Calculated properties

| Compound | Symmetry | Case | Functional | Remark | Result |
|---|---|---|---|---|---|
| D022 titanium trialuminide | I4/mmm | gold replacing titanium (Au_Ti), substitution level 1/9 | DFT (PBEsol) | - | density of states within about 0.4 eV of the Fermi energy 0.451 states/eV per atom |
| Co2GaSn3 | Fmm2 | - | DFT (r2SCAN) | doubtful: the cell and its end members may not have kept one structure | ΔH_mix relative to CoSn2 (I4/mcm) and CoGa2 (I4/mcm) 54.72 meV/atom |
| Fe2GeMn (1 1 0) surface | Fm-3m | 6.0 Å slab | hybrid DFT (HSE06) | - | theoretical electronic band gap 0.0 eV |
| LiBa2Sr2Bi3O12 | Fmmm | - | hybrid DFT (HSE06) | doubtful: the cell and its end members may not have kept one structure | ΔH_mix relative to LiBa4Bi3O12 (Im-3m) and LiSr4Bi3O12 (Im-3m) 1.405 meV/atom |
| CoFe6 (0001) surface | R-3m | 17.0 Å slab | DFT (PBEsol) | - | WF 4.2 eV |
| ditungsten carbide | Pbcn | phosphorus replacing carbon (P_C), substitution level 1/8 | DFT (r2SCAN) | - | density of states within about 0.4 eV of the Fermi energy 0.490 states/eV per atom |
| AlCuLu (10-10) surface | P-62m | 12.1 Å slab | hybrid DFT (HSE06) | - | WF 3.4 eV |
| BaRu2O8 | C2/m | - | MACE-MPA-0 (machine-learned potential) | - | E_form -1.3 eV/atom |
| CdHg4SSe4 | I-4m2 | - | HISS | - | theoretical electronic band gap 0.5 eV |
| cesium manganese bromide (10-10) surface | P6_3/mmc | 19.6 Å slab | DFT (PBEsol) | not the ground state | ionization potential (IP) 4.4 eV |
| S4SbSc4 | C2/m | - | SG4 | - | density of states within about 0.4 eV of the Fermi energy 0.333 states/eV per atom |
| ZnSnPSb | Cc | (010) surface, 8.4 Å film | DFT (PBEsol) | - | ionization potential (IP) 4.8 eV |